Simulation summary

| Crystal | Space group | Case | Functional | Remark | Result |
|---|---|---|---|---|---|
| Ta2W2Ge3Si5 | Pm | uniaxially strained by +2.4% along [001] | BLYP | - | density of states within about 0.4 eV of the Fermi energy 0.272 states/eV per atom |
| WTi3SSe7 | P3m1 | constrained to the WMo3SSe7 lattice | LDA+SOC | - | density of states within about 0.4 eV of the Fermi energy 0.480 states/eV per atom |
| vanadium oxide V3O4 | Fd-3m | under biaxial strain of +1.2% in the (001) plane | MS2 | doubtful: the cell isn't fully relaxed | density of states within about 0.4 eV of the Fermi energy 0.329 states/eV per atom; DOS spin polarization near EF 97.63 %; maximum local spin moment 2.220 μ_B; strain energy per atom -11.50 meV per atom; mean in-plane stress σ∥ (positive = tensile) -0.470 GPa |
| ScTi6Sn6 intermetallic | P6/mmm | - | DFT (PBE) | - | density of states within about 0.4 eV of the Fermi energy 1.000 states/eV per atom |
| TaSiC2 | P3m1 | under biaxial strain of +1% in the (0001) plane | DFT (r2SCAN) | - | density of states within about 0.4 eV of the Fermi energy 0.269 states/eV per atom |
| titanium niobium oxide TiNbO4 | P21/c | - | revTPSS | doubtful | density of states within about 0.4 eV of the Fermi energy 0.509 states/eV per atom; DOS spin polarization near EF 61.14 % |
| hafnium tantalum carbide HfTa2C3 | P-3m1 | - | rev-vdW-DF2 | - | density of states within about 0.4 eV of the Fermi energy 0.279 states/eV per atom |
| copper gallium niobium oxide Cu4GaNbO8 | I-4m2 | - | DFT-LDA | doubtful: the run may have ended in a false, metastable or unconverged electronic or spin state | density of states within about 0.4 eV of the Fermi energy 0.603 states/eV per atom; maximum local spin moment 0.000 μ_B |
| Ru3MnO8 | C2/m | +3% biaxial strain in the (001) plane, other dimensions held | DFT (PBE) | - | density of states within about 0.4 eV of the Fermi energy 0.632 states/eV per atom; DOS spin polarization near EF 5.45 %; maximum local spin moment 2.501 μ_B; mean in-plane stress σ∥ (positive = tensile) 14.37 GPa |
| TiNbAlC | P63mc | - | DFT (PBEsol) | - | density of states within about 0.4 eV of the Fermi energy 0.351 states/eV per atom; energy relative to the P-3m1 ordering with 0% unlike pairs -19.92 meV per atom |
| MgAs2O5 | Cmcm | - | DFT (PBEsol) | doubtful | density of states within about 0.4 eV of the Fermi energy 0.180 states/eV per atom |
| WMoN2 | C2/m | +2.4% uniaxial strain along [010], other dimensions held | DFT (PBEsol) | - | density of states within about 0.4 eV of the Fermi energy 0.455 states/eV per atom; strain energy per atom 10.76 meV per atom; uniaxial stress σ (positive in tension) 14.45 GPa |
| niobium zirconium oxide Nb3ZrO8 | I-42m | under biaxial strain of -1.5% in the (110) plane | DFT (PBEsol) | doubtful | density of states within about 0.4 eV of the Fermi energy 0.796 states/eV per atom |
| niobium tungsten oxide Nb3WO8 | Cmmm | under biaxial strain of -0.75% in the (100) plane | DFT (r2SCAN) | - | density of states within about 0.4 eV of the Fermi energy 0.404 states/eV per atom; strain energy per atom 2.851 meV per atom; mean in-plane stress σ∥ (positive = tensile) -4.795 GPa |
| tantalum vanadium carbide Ta2VC3 | C2/m | chemically ordered, C2/m | DFT (PBEsol) | - | density of states within about 0.4 eV of the Fermi energy 0.414 states/eV per atom; ΔE vs. Immm order -3.410 meV per atom |
| hafnium niobium oxide HfNb3O8 | Immm | - | rSCAN | - | density of states within about 0.4 eV of the Fermi energy 0.439 states/eV per atom |
| hafnium tantalum niobium carbide HfTa2Nb2C5 | P1 | chemically ordered, Cm | DFT (PBEsol) | - | density of states within about 0.4 eV of the Fermi energy 0.314 states/eV per atom |
| Ni8GeSi7 | Pm | +1.5% uniaxial strain along [100] | DFT (PBE) | - | density of states within about 0.4 eV of the Fermi energy 0.296 states/eV per atom; uniaxial stress σ (positive in tension) 1.606 GPa |
| NbSiC2 | P3m1 | - | AM05 | - | density of states within about 0.4 eV of the Fermi energy 0.412 states/eV per atom |
| Ga4Al4N7As | Pm | uniaxially strained by +0.8% along [100] | PBE+D3(BJ) | - | density of states within about 0.4 eV of the Fermi energy 0.054 states/eV per atom |
| HfZr2Nb2O10 | R-3m | +2% biaxial strain in the (0001) plane | DFT (PBE) | doubtful | density of states within about 0.4 eV of the Fermi energy 0.513 states/eV per atom |
| TaNbN2 | P321 | +0.75% uniaxial strain along [1-100] | DFT (PBE) | - | density of states within about 0.4 eV of the Fermi energy 0.119 states/eV per atom |
| tantalum molybdenum sulfide TaMo3S8 | P-6m2 | under biaxial strain of -1.5% in the (0001) plane | PBE+D3(BJ) | - | density of states within about 0.4 eV of the Fermi energy 0.175 states/eV per atom; strain energy per atom 7.847 meV per atom; mean in-plane stress σ∥ (positive = tensile) -4.505 GPa |
| Ge2SbGaTe5 | P3m1 | P3m1 configuration, 20% heteroatomic pairs | DFT-LDA | - | density of states within about 0.4 eV of the Fermi energy 0.330 states/eV per atom |